Computed values

PET-OMAD-S (machine-learned potential) predicts that Zr4CN in I-4m2 has a shear modulus (Hill average) of 86.28 GPa, a Young's modulus (Hill average) of 218.0 GPa, an elastic constant C11 of 317.8 GPa, an elastic constant C12 of 81.83 GPa, an elastic constant C13 of 83.02 GPa and an elastic constant C33 of 255.5 GPa.